Si on Hf's site next to Ta on Hf's site in HfO2 (space group Pca21) (charge +1, C1 symmetry, atom: the defect's Si, with 4 O as neighbours) was studied in r2SCAN (remark: the structure may be metastable in r2SCAN), where its on-site IFC along the stiffest principal axis (rest of the lattice fixed) equals 39.8 eV/Å², its on-site force constant along the intermediate principal axis (all other atoms fixed) equals 36.2 eV/Å² and its self-force constant along the softest principal axis with the rest of the lattice frozen equals 25.9 eV/Å². Within r2SCAN, the (V_Al + C_Al) complex in corundum (Al2O3) (charge +2, C1 but nearly C3 symmetry, atom: the defect's C, with 3 O as neighbours) (remark: the ground state's spin is unsure; a nearby empty level may soften the modes too much) is found to have an on-site IFC along the stiffest principal axis (rest of the lattice fixed) of 73.0 eV/Å², an on-site force constant along the intermediate principal axis (all other atoms fixed) of 72.1 eV/Å² and a self-force constant along the softest principal axis with the rest of the lattice frozen of 22.5 eV/Å². Al on Y's site next to N on O's site in cubic Y2O3 (space group Ia-3) (charge 0, C1 symmetry, atom: the defect's Al, with 3 O and 1 N as neighbours) was studied in r2SCAN, where its on-site IFC along the stiffest principal axis (rest of the lattice fixed) equals 19.3 eV/Å², its on-site force constant along the intermediate principal axis (all other atoms fixed) equals 17.0 eV/Å² and its self-force constant along the softest principal axis with the rest of the lattice frozen equals 14.9 eV/Å². Within r2SCAN, C_S in 2H-WS2 (space group P63/mmc) (2H polytype, at the measured lattice, charge -2, C3v symmetry, atom: the defect's C, with 3 W as neighbours) is found to have an on-site IFC along the stiffest principal axis (rest of the lattice fixed) of 17.9 eV/Å², an on-site force constant along the intermediate principal axis (all other atoms fixed) of 17.3 eV/Å² and a self-force constant along the softest principal axis with the rest of the lattice frozen of 16.0 eV/Å². The (V_O + N_O) complex in wurtzite ZnO (charge +1, Cs symmetry, atom: the defect's N, with 4 Zn as neighbours) was studied in r2SCAN, where its on-site IFC along the stiffest principal axis (rest of the lattice fixed) equals 22.9 eV/Å², its on-site force constant along the intermediate principal axis (all other atoms fixed) equals 16.4 eV/Å² and its self-force constant along the softest principal axis with the rest of the lattice frozen equals 15.0 eV/Å². Within r2SCAN, the (C_i + Mg_Si) complex in 4H-SiC (space group P63mc) (4H polytype, charge +1, Cs symmetry, atom: the defect's Mg, with 5 C and 3 Si as neighbours) is found to have an on-site IFC along the stiffest principal axis (rest of the lattice fixed) of 43.9 eV/Å², an on-site force constant along the intermediate principal axis (all other atoms fixed) of 16.0 eV/Å² and a self-force constant along the softest principal axis with the rest of the lattice frozen of 7.31 eV/Å². The (F_i + Si_Ga) complex in wurtzite GaN (space group P63mc) (charge 0, Cs symmetry, atom: the defect's F, with 1 Si, 2 Ga and 6 N as neighbours) was studied in r2SCAN (remark: further local modes may be missing), where its on-site IFC along the stiffest principal axis (rest of the lattice fixed) equals 18.5 eV/Å², its on-site force constant along the intermediate principal axis (all other atoms fixed) equals 16.4 eV/Å² and its self-force constant along the softest principal axis with the rest of the lattice frozen equals 13.5 eV/Å². Within r2SCAN, O_P in 3C-GaP (charge 0, C3v symmetry, atom: the defect's O, with 3 Ga as neighbours) is found to have an on-site IFC along the stiffest principal axis (rest of the lattice fixed) of 8.81 eV/Å², an on-site force constant along the intermediate principal axis (all other atoms fixed) of 8.77 eV/Å² and a self-force constant along the softest principal axis with the rest of the lattice frozen of 2.28 eV/Å². The (N_O + Ga_Zr) complex in monoclinic ZrO2 (charge +4, at a 3-fold site of O, C1 symmetry, atom: the defect's N, with 2 O and 1 Ga as neighbours) was studied in r2SCAN (remark: the structure may be metastable in r2SCAN), where its on-site IFC along the stiffest principal axis (rest of the lattice fixed) equals 68.2 eV/Å², its on-site force constant along the intermediate principal axis (all other atoms fixed) equals 59.3 eV/Å² and its self-force constant along the softest principal axis with the rest of the lattice frozen equals 8.13 eV/Å².